At the PBEsol level, Ti2TaV3C4 in P-3m1 (at 4 GPa) shows a magnetic moment of 0.2 μB per atom.

According to r²SCAN, PuNi5 in P6/mmm (+1% biaxial strain in the (0001) plane) has a magnetic moment of 1.1 μB per atom.